| compound | space group | case | theory | remark | result |
|---|---|---|---|---|---|
| Mo | Im-3m | Rh solute substituting for Mo at the edge dislocation with Burgers vector 1/2⟨111⟩, Burgers vector 1/2⟨111⟩, line along ⟨112⟩, glide plane (110), one defect per 7.7 Å of line | r²SCAN on PBEsol geometries | this method missed its lab check in other metals | binding energy to the dislocation (positive = attractive) 1.16 eV |
| clean ruthenium (0001) surface | - | reaction HfCl4 → HfCl3* + Cl* at a full inhibitor layer of 3-hexyne (bound by hexyne → C6H9* + ½ H2; 3.2 per nm²), less one molecule per cell,, 1.57 nm² cell | rev-vdW-DF2//r²SCAN+rVV10 | not checked against measurements | reaction energy with the products still adsorbed, referenced to the separated reactants -1.01 eV |
| 3C-CSi | - | vacancy–vacancy defect pair (V_Si–V_C), 3C polytype, charge -1, spin 1/2, about Cs symmetry, nucleus: Si with 4 C at 1.88 to 1.89 Å, 4.62 Å from the atom with the most spin | HSE06 | the isotropic part lacks core polarization | ²⁹Si principal hyperfine coupling constant (smallest in magnitude) -3.93 MHz; ²⁹Si hyperfine parameter A2 (principal values ordered by magnitude) -4.08 MHz; ²⁹Si principal hyperfine coupling constant of largest magnitude -6.74 MHz |
| gaseous Ti(C5Me5) | - | name: (pentamethylcyclopentadienyl)titanium | ωB97M-V//ωB97X-D3(BJ) | a ground state's spin is unsure | contribution of titanium 4s atomic orbitals to the molecular orbital that loses an electron on vertical ionization 80 %; contribution of titanium 3d atomic orbitals to the molecular orbital that loses an electron on vertical ionization 5 %; fraction of the vertically ionized orbital outside the occupied free-atom shells 10 %; rms radius of the hole orbital for vertical ionization 2.0 Å |
| GePt3 | I4/mcm | r2SCAN structure | r²SCAN | the lattice has imaginary phonons at 295 K in one or more functionals | ρ₀λ product along a (constant mean free path approximation) 56.1 ×10⁻¹⁶ Ω m²; ρ₀λ product along c (constant mean free path approximation) 61.0 ×10⁻¹⁶ Ω m²; ρλ product (constant mean free path, from the direction-averaged conductivity) 57.6 ×10⁻¹⁶ Ω m² |
| fragmentation of gaseous GeO(OH)2 into GeO(OH) and OH⁻ upon electron capture | - | - | B2GP-PLYP-D3(BJ)//ωB97X-D3(BJ) | not checked against measurements | thermochemical reaction threshold ΔE(0 K) 2.37 eV |
| the reaction NbCp(CO)4* → Nb(CO)4* + (Cp)* on Si-terminated NbSi2(10-12) | - | - | r²SCAN+rVV10//rev-vdW-DF2 | this method puts whole depositions too far uphill; the surface itself rearranges | ΔrE for separately adsorbed species -0.63 eV |
| β-Si3N4(0001) with 6.0 NH2/nm² and 6.0 NH/nm² | - | band of the antisymmetric C-H stretch of CH3 bonded to N (the lower in wavenumber of 2 such; 3 modes per cell) at the reacting site after the step N-H* + Hf(NMe2)4 → N-Hf(NMe2)3* + HNMe2, 1.5 nm² cell | r²SCAN+rVV10 | the product may have lower forms | mean length of the bonds involved in the stretch 1.104 Å; bond-parallel Cartesian force constant k∥ between the two bonded atoms 26.5 eV/Å² |
| F on O's site in amorphous In-Ga-Zn oxide (In:Ga:Zn = 2:1:1) | - | at an O site originally bonded to Ga at 1.87 Å, In at 2.05 Å, In at 2.14 Å, Fermi level at the conduction band minimum, against ½F2 and ½O2 | HSE06 | a learned potential made the glass; not checked against measurements; one site in one model; includes a lasting rearrangement of the glass | E_form, charge state -1 0.43 eV |
| gaseous GaCl3(thf)⁻ | - | doublet, in loosely held pieces, anion of: trichloro(tetrahydrofuran)gallium | ωB97X-D3(BJ) | - | zero-point vibrational energy 3.323 eV |
| unsupported 6-cation-layer ZrO2 (100) slab cleaved from the antipolar Pbca phase | - | indexed on a 10.1 × 5.3 × 5.1 Å cell, at +1.5% biaxial strain, bare | PBEsol on r²SCAN+rVV10 geometries | not checked against measurements | γ_surf (mean of both faces, relative to the equally strained crystal) 1.63 J m-2; total energy referenced to the zero-strain bulk monoclinic phase (space group P21/c) 533.2 meV per cation; energy of the corresponding bulk at the same strain with respect to unstrained monoclinic (P21/c) bulk 65.3 meV per cation; magnitude of the vacuum potential step across the slab 0.00 eV |
| Ga-doped m-Hf0.5Zr0.5O2 (P21/c), 12.5 cat% Ga, with 3.12% compensating O vacancies | - | stress-free, one quasi-random Hf14Zr14Ga4O62 cell | HSE06 | not checked against measurements | shortest lattice parameter of the pseudocubic cell 5.118 Å; middle pseudocubic lattice parameter 5.145 Å; longest pseudocubic lattice constant 5.302 Å |
| amorphous-phase Ga2O3 | - | reaction Ga-O + H2O → Ga-OH + H-O of one molecule with one Ga-O bond, at one 1.79 Å bond picked for a low product, with the attacked Ga bonded to 4 O, and the leaving O to 2 Ga at an angle of 103° to the bond | transition-state theory on r²SCAN+rVV10 | not checked against measurements; a learned potential made the glass; other bonds change too; may be several orders of magnitude too high; the search is unsure in glasses with a metal; includes the molecule's move from another atom, where it may react more easily; the attacked bond doesn't fully break; no tunnelling or back reaction | log10(k/s⁻¹) at 25 °C, with the molecule already next to the bond 4.4 |
| one He atom on free-standing graphene with a divacancy whose 4 rim atoms are replaced by O | - | at the transition state for passing through | r²SCAN+rVV10 | - | distance to the membrane center plane 0.00 Å; distance to the centre of the defect measured parallel to the sheet 0.00 Å; q_Bader(He) -0.02 e; minimum interatomic distance d_min between guest helium and the sheet's oxygen 1.95 Å; pore widening, taken as the average in-plane shift of the nearest atoms away from the guest 0.06 Å; maximum atomic displacement Δr_max within the membrane 0.06 Å |
| HCl/C54-TiSi2(111) (Si-terminated) | - | - | RPBE//rev-vdW-DF2 | the same calculation in rev-vdW-DF2 missed its lab check | adsorption energy (negative values indicate binding) 0.03 eV |
| h-BN-like Al0.67Sc0.33N with 16.7% Ga substitution on the cation sublattice, layers constrained to be planar | - | clamped to the wurtzite phase's (0001) plane at -3% biaxial strain, one quasi-random Al24Sc16Ga8N48 cell | HSE06 on r²SCAN+rVV10 geometries | not checked against measurements | top of the valence band relative to that in the wurtzite film after aligning at the anion sites 1.23 eV; lowest unoccupied level with respect to that of the wurtzite film, using the anions for alignment -0.42 eV |
| bond-breaking step that turns adsorbed CH3NH into adsorbed CH3N plus hydrogen adatom on Co/Si-terminated CoSi(100) | - | - | rev-vdW-DF2 | not checked against measurements | ΔrE for separately adsorbed species 0.49 eV |
| wurtzite-type GaN with gadolinium substituted on 16.7% of the cation sites | - | (0001) film at -2% biaxial strain, one quasi-random Ga40Gd8N48 cell, lowest unconstrained path found for polarization reversal in 48 formula units | HSE06 on r²SCAN+rVV10 geometries | 4f levels left out | calculated energy gap (at the transition state) 2.88 eV |
| o-HfO2 | Pca2_1 | hydrogen–hydrogen defect pair (H_i–H_i), charge +1, spin 1/2, about C1 symmetry, nucleus: Hf with 7 O at 2.13 to 2.21 Å and 1 H at 2.45 Å, 2.59 Å from the atom with the most spin | r²SCAN on HSE06 geometries | this charge is never the stable one; the electron may be partly the host's own | spin density integrated over the atom's Voronoi cell 0.196 electrons |
| w-AlN | - | boron substitutional on aluminum, neutral, 1e20 defects/cm³ | HSE06 (partly with r²SCAN force constants) + T-matrix and Boltzmann transport | the same calculation in r2SCAN missed its lab check | average defect scattering rate of 2 THz phonons from the force-constant difference alone 0.041 ns⁻¹; average defect scattering rate of 3 THz phonons from the force-constant difference alone 0.28 ns⁻¹; average defect scattering rate of 4 THz phonons from the force-constant difference alone 1.2 ns⁻¹; average defect scattering rate of 6 THz phonons from the force-constant difference alone 8.5 ns⁻¹; average defect scattering rate of 8 THz phonons from the force-constant difference alone 49 ns⁻¹; average defect scattering rate of 12 THz phonons from the force-constant difference alone 44 ns⁻¹ |
| N on O's site in amorphous In-Zn oxide (In:Zn = 1:5) | - | at an O site originally bonded to Zn at 1.96 Å, Zn at 1.98 Å, Zn at 2.00 Å, In at 2.23 Å | DD-PBE0 | a learned potential made the glass; not checked against measurements, and a related check on crystals missed; a single hole may be bound too weakly; one site in one model | U_eff 0.36 eV |
| free-standing α-Al2O3(11-20) slab (corundum, R-3c) with 6 cation layers | - | indexed on a 4.8 × 4.8 × 13.0 Å cell, with 4 HF taken up on each face per 36 Å² cell | one-shot HSE06 on r²SCAN+rVV10 orbitals and geometries | not checked against measurements; some molecules are loosely bound and turn easily; sensitive to the arrangement of H; the k-mesh can miss a band edge | bulk-referenced electron affinity (average of the two surfaces) 0.72 eV |
| the gas-phase reaction Ti(OMe)3(OSiMe3) → Ti(OMe)3 + OSiMe3 | - | - | a collision-limit estimate on PBE0-D3(BJ) | not checked against measurements | log10 of the upper-bound first-order rate constant (s⁻¹) in the high-pressure limit at 200 °C -29.0; log10 of the upper-bound first-order rate constant (s⁻¹) in the high-pressure limit at 300 °C -20.2; log10 of the upper-bound first-order rate constant (s⁻¹) in the high-pressure limit at 400 °C -14.1 |
| gaseous BMe(OEt)⁻ | - | singlet, anion of: ethoxo(methyl)boron | ωB97X-D3(BJ) | - | center-to-ligand B-C separation 1.616 Å; B-O internuclear distance 1.403 Å; angle between the B–C and B–O bonds 107 degrees |